First-principles data

According to HSE06, neutral v_{Te} (next to 2 Mn and 4 Sn) in tetragonal MnSn4Te5 (#79) (30-atom cell, from the pure elements) (remark: not the ground state; doubtful: it includes the strain energy of another functional's geometry) has a formation enthalpy of 2.22 eV.

At the LDA level, neutral Al_{Sc} (site 1 of 4) in tetragonal Sc9ZrAl2 (#123) (24-atom cell, from the pure elements) (remark: doubtful: it includes the strain energy of another functional's geometry) shows a formation enthalpy of -0.53 eV.

At the BEEF-vdW level, neutral B_{i} in rhombohedral HfZr3NbN5 (#160) (30-atom cell, from the pure elements) (remark: doubtful: it includes the strain energy of another functional's geometry) shows a formation enthalpy of 3.88 eV.

According to HSE06, neutral v_{N} (site 2 of 6) in monoclinic In2GaAl3N6 (#6) (24-atom cell, from the pure elements) (remark: doubtful: it includes the strain energy of another functional's geometry) has a formation enthalpy of 3.47 eV.

According to r2SCAN, neutral Sn_{Te} (site 2 of 2) in monoclinic Sn4S3Se3Te2 (#6) (24-atom cell, from the pure elements) (remark: doubtful: it includes the strain energy of another functional's geometry) has a formation enthalpy of 0.47 eV.

At the PET-MAD-S 1.6 (machine-learned potential) level, neutral v_{Au} (site 4 of 7) in orthorhombic Au14CuIn (#38) (32-atom cell, from the pure elements) shows a formation enthalpy of 0.30 eV.

At the r2SCAN+SOC level, neutral v_{Sc} in rhombohedral MgSc2Au4Al (#166) (32-atom cell, from the pure elements) (remark: doubtful: it includes the strain energy of another functional's geometry) shows a formation enthalpy of 2.78 eV.

At the r2SCAN level, neutral Cu_{i} in rhombohedral LiSbS2 (#148) (48-atom cell, from the pure elements) shows a formation enthalpy of 0.63 eV.